- TiTaN2 in I41/amd, diffusion of the Al_N-V_N complex, an ordered alloy: RPBE on r2SCAN geometries (remark: not checked against measurements; activation energies built on it missed their lab check) migration energy along [010] 1.62 eV, upper bound on the barrier to 3D long-range migration, Em 1.64 eV, peak energy of the highest impurity–vacancy exchange step, measured from the most strongly bound impurity–vacancy pair 1.07 eV
- zirconium(III) nitride in Fm-3m, Ta hopping between interstitial positions: optB86b-vdW on r2SCAN geometries (remark: not checked against measurements) migration barrier in all three dimensions 1.15 eV, E_sol of Ta at the highest saddle point (μ_Ta = E_bulk) 11.79 eV
- α-aluminum(III) oxide in R-3c, As hopping between interstitial positions, path: the lowest for long-range travel, charge -1: PBEsol (remark: not checked against measurements) Em 1.26 eV, ΔVm (> 0 if the migration barrier rises under compression) 6.2 Å3, strain derivative of the migration barrier for biaxial strain in the (001) plane (tensile positive) 22 meV/%, minimum strain derivative of the migration barrier over orientations, uniaxial stress along [100] (tensile strain positive) -17 meV/%, largest (most positive) strain coefficient of the migration energy among orientations, under uniaxial tension along [100] 26 meV/%
- NbC in Fm-3m, Co migration by the interstitial mechanism: RPBE on r2SCAN geometries (remark: not checked against measurements; the ideal crystal is unstable in this method; sensitive to the numerical settings) migration barrier in all three dimensions 2.37 eV, E_sol of Co at the highest saddle point (μ_Co = E_bulk) 6.09 eV